First-principles data

Crystal, Symmetry, System, Method, Remark, Result
Cu2In2Te3S, "C2, #5", Cr incorporated on the Cu sublattice (Cr(Cu)), HSE06, -, (+1/0) thermodynamic transition level above the valence band edge 0.37 eV; (+1/0) thermodynamic transition level below the conduction band edge 0.62 eV
bixbyite In2O3, -, Zr–C defect pair (Zr(In)–C(O)), PBE0, C_O–Zr_In(+7) may not be converged; the host may rearrange around C_O–Zr_In(+5); C_O–Zr_In(+5) may not be converged, (+7/+5) thermodynamic transition level above the valence band edge 1.42 eV
pseudobrookite MgTi2O5, -, Mg interstitial (Mg(i)), r2SCAN with HSE06 band edges, further charges may be stable, (+2/+1) thermodynamic transition level above the valence band edge 3.99 eV; (+2/+1) thermodynamic transition level below the conduction band edge 0.49 eV
AlN, "P42/mnm, #136", P incorporated on the N sublattice (P(N)), r2SCAN with HSE06 band edges, further charges may be stable, (+1/0) thermodynamic transition level above the valence band edge 1.20 eV; (+1/0) thermodynamic transition level below the conduction band edge 4.00 eV
GaSe, "C2/m, #12", "O incorporated on the Se sublattice (O(Se)), site multiplicity 4, Wyckoff letter i, coordinates 0.34, 0, 0.32", r2SCAN+rVV10 with HSE06 band edges, -, (0/-2) thermodynamic transition level above the valence band edge 2.14 eV; (0/-2) thermodynamic transition level below the conduction band edge 0.02 eV
cubic CdTe, -, vacancy–Cl defect pair (V(Te)–Cl(Te)), r2SCAN, the host may rearrange around Cl_Te–v_Te(+1), (+3/+1) thermodynamic transition level above the valence band edge 0.37 eV
Ba4Zr3O10, "I4/mmm, #139", "Cl incorporated on the O sublattice (Cl(O)), site multiplicity 4, Wyckoff letter e, coordinates 0 0 0.21", HSE06, further charges may be stable, (+1/0) thermodynamic transition level above the valence band edge 4.69 eV; (+1/0) thermodynamic transition level below the conduction band edge 0.00 eV
AgCu2TaSe4, P-42m, Mg on Cu's site, HSE06, further charges may be stable, (+1/0) thermodynamic transition level above the valence band edge 1.71 eV; (+1/0) thermodynamic transition level below the conduction band edge 0.60 eV
Li2W2O7, "P-1, #2", "vacancy on the O sublattice (V(O)), site multiplicity 2, Wyckoff letter i, coordinates 0.08, 0.71, 0.87", r2SCAN with HSE06 band edges, -, (+2/+1) thermodynamic transition level above the valence band edge 3.29 eV; (+2/+1) thermodynamic transition level below the conduction band edge 1.82 eV; (+1/0) thermodynamic transition level above the valence band edge 4.34 eV; (+1/0) thermodynamic transition level below the conduction band edge 0.77 eV
AgCd2AlTe4, "I-42m, #121", vacancy on the Te sublattice (V(Te)), HSE06, -, (+2/0) thermodynamic transition level above the valence band edge 0.70 eV; (+2/0) thermodynamic transition level below the conduction band edge 1.13 eV; (0/-2) thermodynamic transition level above the valence band edge 1.57 eV; (0/-2) thermodynamic transition level below the conduction band edge 0.25 eV
BaSrAg2Te2F2, "P4mm, #99", vacancy on the F sublattice (V(F)), HSE06, -, (+1/0) thermodynamic transition level above the valence band edge 1.52 eV; (+1/0) thermodynamic transition level below the conduction band edge 0.77 eV
BaSb2O6, "P-31m, #162", K incorporated on the Ba sublattice (K(Ba)), r2SCAN with HSE06 band edges, -, (0/-1) thermodynamic transition level above the valence band edge 1.27 eV; (0/-1) thermodynamic transition level below the conduction band edge 3.56 eV